Task: estimate the B3LYP-D4/C-PCM result for the aqueous reaction in which a water molecule cleaves the Si-O bond of Si(OH)<sub>3</sub>-OB(OH)<sub>2</sub> (model cluster for borosilicate glass) (3 additional explicit water molecules, pure water, associative mechanism) (remark: this method missed its lab check).
Answer: Gibbs energy rise at 25 °C (between the two points that set ωB97M-V's barrier) 76.7 kJ/mol

Task: estimate the B3LYP-D4/C-PCM result for the aqueous cleavage of the Ge-O bond of GeH2(GeH3)-OH (a cluster model of germanium) by HF2⁻ (microsolvated by 3 extra waters, 1 mol/L etchant, associative route) (remark: this method missed its lab check; rough, as its top isn't a saddle).
Answer: Gibbs energy rise at 25 °C (between the two points that set ωB97M-V's barrier) 54.8 kJ/mol

Q: What does B3LYP-D4/C-PCM give for B–O bond cleavage in B(OH)<sub>2</sub>-OB(OH)<sub>2</sub> (a cluster model of B<sub>2</sub>O<sub>3</sub>) by OH⁻ in aqueous solution (microsolvated by 3 extra waters, 1 mol/L etchant, associative route) (remark: this method missed its lab check)?
A: The Gibbs energy rise at 25 °C (between the two points that set ωB97M-V's barrier) is 39.5 kJ/mol.

Task: estimate the B3LYP-D4/C-PCM result for the aqueous cleavage of the Si-F bond of Si(OH)3-F by HO2⁻ (keeping its O-O bond) (microsolvated by 3 extra waters, 1 mol/L etchant, associative route) (remark: this method missed its lab check).
Answer: Gibbs energy rise at 25 °C (between the two points that set ωB97M-V's barrier) 40.3 kJ/mol

Task: estimate the B3LYP-D4/C-PCM result for neutral aqueous hydrolysis of the Si–O linkage in a SiF<sub>3</sub>-OSi(NH<sub>2</sub>)<sub>3</sub> cluster representing silicon oxynitride (3 additional explicit water molecules, pure water, associative mechanism) (remark: this method missed its lab check; a lower path may exist).
Answer: Gibbs energy rise at 25 °C (between the two points that set ωB97M-V's barrier) 58.5 kJ/mol

Task: estimate the B3LYP-D4/C-PCM result for Sc–O bond cleavage in Sc(OH)<sub>2</sub>(H<sub>2</sub>O)-OSc(OH)<sub>2</sub>(H<sub>2</sub>O) (a cluster model of Sc<sub>2</sub>O<sub>3</sub>) by HF<sub>2</sub>⁻ in aqueous solution (3 extra explicit H2O, [etchant] = 1 M, incoming ligand coordinates to the metal first) (remark: this method missed its lab check; the metal has fewer neighbors than in many solids, so may react far more easily than its film; the metal may hold too few waters; ωB97M-V's barriers on metals are below measured ones; forms with a further bridge, which can be much lower, were left out).
Answer: Gibbs energy rise at 25 °C (between the two points that set ωB97M-V's barrier) 48.3 kJ/mol

Q: What does B3LYP-D4/C-PCM give for the aqueous cleavage of the Si-H bond of SiH2(SiH3)-H (a cluster model of silicon) by water (3 further explicit waters, in pure water, direct path with no adduct) (remark: this method missed its lab check)?
A: The Gibbs energy rise at 25 °C (between the two points that set ωB97M-V's barrier) is 144.1 kJ/mol.

Task: estimate the B3LYP-D4/C-PCM result for attack of OH⁻ in water that cleaves the Si–N bond at the SiF-NH corner of a Si<sub>4</sub>(NH)<sub>6</sub> cage (a model of silicon nitride with the other corners H-capped) (microsolvated by 3 extra waters, 1 mol/L etchant, associative route) (remark: this method missed its lab check; ωB97M-V's Si-N barriers are far below those from measured etch rates).
Answer: Gibbs energy rise at 25 °C (between the two points that set ωB97M-V's barrier) 50.5 kJ/mol

Task: estimate the B3LYP-D4/C-PCM result for Sc–O bond cleavage in Sc(OH)<sub>2</sub>(H<sub>2</sub>O)-OSc(OH)<sub>2</sub>(H<sub>2</sub>O) (a cluster model of Sc<sub>2</sub>O<sub>3</sub>) by OH⁻ in aqueous solution (3 additional explicit water molecules, 1 M etchant, hydrolysis) (remark: this method missed its lab check; the metal has fewer neighbors than in many solids, so may react far more easily than its film; the metal may hold too few waters; ωB97M-V's barriers on metals are below measured ones; forms with a further bridge, which can be much lower, were left out).
Answer: Gibbs energy rise at 25 °C (between the two points that set ωB97M-V's barrier) 49.6 kJ/mol

Q: What does B3LYP-D4/C-PCM give for hydrolytic cleavage of the germanium–tellurium bond of the GeTe model compound GeH<sub>2</sub>(OH)-TeGeH<sub>3</sub> by H2O in an aqueous medium (adduct-free direct route in pure H₂O, 3 explicit waters in addition to the reactants) (remark: this method missed its lab check)?
A: The Gibbs energy rise at 25 °C (between the two points that set ωB97M-V's barrier) is 77.5 kJ/mol.

Q: What does B3LYP-D4/C-PCM give for HF<sub>2</sub>⁻ attack on SiH<sub>3</sub>-Cl in water leading to Si–Cl cleavage (microsolvated by 3 extra waters, 1 mol/L etchant, associative route) (remark: this method missed its lab check; rough, as its top isn't a saddle)?
A: The Gibbs energy rise at 25 °C (between the two points that set ωB97M-V's barrier) is 28.9 kJ/mol.

Q: What does B3LYP-D4/C-PCM give for the aqueous cleavage of the Si-N bond of Si(NH2)3-NHSiH3 (a cluster model of silicon nitride) by OH⁻ (3 further explicit waters, etchant at 1 mol/L, associative path) (remark: this method missed its lab check; ωB97M-V's Si-N barriers are far below those from measured etch rates)?
A: The Gibbs energy rise at 25 °C (between the two points that set ωB97M-V's barrier) is 80.0 kJ/mol.

Q: What does B3LYP-D4/C-PCM give for the Si-N bond-breaking reaction in wet etching of silicon nitride by aqueous HF plus H<sub>3</sub>O⁺ (cluster model Si(NHSiH<sub>3</sub>)<sub>2</sub>F-NHSiH<sub>3</sub>) (1 M pre-complexed etchant, +3 explicit H2O, associative route) (remark: this method missed its lab check; ωB97M-V's Si-N barriers are far below those from measured etch rates)?
A: The Gibbs energy rise at 25 °C (between the two points that set ωB97M-V's barrier) is 37.4 kJ/mol.

Task: estimate the B3LYP-D4/C-PCM result for the breaking of the Si-Si bond by HF<sub>2</sub>⁻ in aqueous solution (silicon below its native oxide modeled as the cluster Si(OSiH<sub>3</sub>)(SiH<sub>3</sub>)<sub>2</sub>-SiH<sub>3</sub>) (3 additional explicit water molecules, 1 M etchant, direct pathway without adduct formation) (remark: this method missed its lab check; B3LYP-D4 and ωB97M-V disagree, so the saddle may be misplaced; a lower path may exist).
Answer: Gibbs energy rise at 25 °C (between the two points that set ωB97M-V's barrier) 129.9 kJ/mol

Q: What does B3LYP-D4/C-PCM give for In-N bond breaking by HBr(aq) in InN modeled as an In(OH)<sub>2</sub>(H<sub>2</sub>O)-NH<sub>2</sub> cluster (3 additional explicit water molecules, 1 M preassociated etchant, incoming ligand binds to the metal first) (remark: this method missed its lab check; the metal has fewer neighbors than in many solids, so may react far more easily than its film; the metal may hold too few waters; ωB97M-V's barriers on metals are below measured ones)?
A: The Gibbs energy rise at 25 °C (between the two points that set ωB97M-V's barrier) is 47.0 kJ/mol.

Task: estimate the B3LYP-D4/C-PCM result for the aqueous cleavage of the Si-Si bond of Si(BH3⁻)(SiH3)(OH)-SiH3 (a cluster model of silicon with boron) by OH⁻ (microsolvated by 3 extra waters, 1 mol/L etchant, associative route) (remark: this method missed its lab check; continuum solvation is poor at so high a charge).
Answer: Gibbs energy rise at 25 °C (between the two points that set ωB97M-V's barrier) 89.2 kJ/mol